Calculated properties

Calculations on CdI2-type hafnium disulfide with r2SCAN+rVV10 yield a S vacancy formation energy E_vac at the surface of 4.37 eV.
Calculations on beta-gallium(II) sulfide [P63/mmc] with r2SCAN+rVV10 yield a S vacancy formation energy E_vac at the surface of 3.27 eV.